DFT results

rutile-type ferrous fluoride, +1% [001] uniaxial strain / PBE / calculated bandgap energy: 0.4 eV